With r2SCAN on a learned potential's paths, we obtain for Ti vacancy hopping in Ti2GaC MAX phase (path: the easiest) a migration barrier of 3.20 eV.
Calculations on He_i diffusion in ordered zinc-blende In0.5Ga0.5As (q = 0) with HSE yield a migration barrier (within the (0 0 1) plane) of 0.47 eV.
Calculations on Mn_i diffusion in zinc-blende ZnTe (q = +1, unpaired electrons: 4) with HSE (remark: this method missed its lab check) yield a migration barrier (in all three dimensions) of 0.47 eV.
With r2SCAN on a learned potential's paths, we obtain for Ta vacancy hopping in elemental tantalum [Im-3m, No. 229] (path: the easiest) a migration barrier of 0.77 eV.
With r²SCAN, we obtain for migration of the Cl_O–V_O pair in anatase titanium(IV) oxide (q = +3) (remark: The r2SCAN search in 96 sites also met a path whose top is at only about 1.5 eV; this method missed its lab check) a migration barrier (in all three dimensions) of 1.84 eV.
With r2SCAN on a learned potential's paths, we obtain for Al vacancy hopping in vanadium aluminium carbide MAX phase [P63/mmc, No. 194] (path: the easiest) a migration barrier of 0.80 eV.
With RPA+ on r2SCAN's orbitals, we obtain for C_i diffusion in monoclinic hafnium(IV) oxide (q = +4) (remark: this method missed its lab check) a migration barrier (along [0 0 1]) of 0.69 eV.
Calculations on migration of the Mg_Zn–V_Zn pair in wurtzite zinc monoxide (q = -2) with RPA+ on HSE06's orbitals (remark: this method missed its lab check) yield a migration barrier (within the (0 0 1) plane) of 1.12 eV.
With RPA+ on HSE06's orbitals, we obtain for Ti_i diffusion in zinc-blende boron monoarsenide (q = 0, unpaired electrons: 2) (remark: HSE06's own value at that k-point differs by 0.38 eV from that with the cell's usual sampling, so the defect's levels disperse or its state differs; this method missed its lab check) a migration barrier (in all three dimensions) of 3.01 eV.
With HSE, we obtain for Zr migration by the interstitial mechanism in Al2O3 [R-3c] (corundum, charge +2) a migration barrier (along [0 0 1]) of 2.86 eV.
With RPA+ on HSE06's orbitals, we obtain for Fe_i diffusion in zircon-type ZrSiO4 (q = 0, unpaired electrons: 2) (remark: this method missed its lab check) a migration barrier (along [0 0 1]) of 0.42 eV.
Calculations on Zn_i diffusion in orthorhombic yttrium(III) fluoride (q = +2) with HSE (remark: this method missed its lab check) yield a migration barrier (along [0 1 0]) of 1.43 eV.
Calculations on Al_i diffusion in wurtzite gallium mononitride (q = +1) with HSE yield a migration barrier (within the (0 0 1) plane) of 1.44 eV.
Calculations on O migration by the interstitial mechanism in Y2Mn2O7 [Fd-3m] (path: the easiest) with HSE06 on a learned potential's paths yield a migration barrier of 1.24 eV.
Calculations on O vacancy hopping in Ba2ZnO3 [C2/c, No. 15] (ion charge: -2, path: the easiest) with HSE06 on a learned potential's paths yield a migration barrier of 0.55 eV.
Calculations on Br_i diffusion in diamond-cubic carbon (q = +1) with HSE yield a migration barrier (in all three dimensions) of 5.53 eV.